Simulation summary

HSE predicts that a pair made of an yttrium atom occupying a lanthanum lattice site and an yttrium atom occupying a lanthanum lattice site in hexagonal La2O3 in P-3m1, #164 (charge +1, spin 1/2, about Cs symmetry, nucleus: La with 7 O at 2.31 to 3.07 Å, 3.07 Å from the atom with the most spin, mean of 2 alike) (remark: the isotropic part lacks core polarization) has an isotropic part of the ¹³⁹La hyperfine tensor of -5.19 MHz and a b(¹³⁹La) (A∥ = a_iso + 2b) of 3.61 MHz.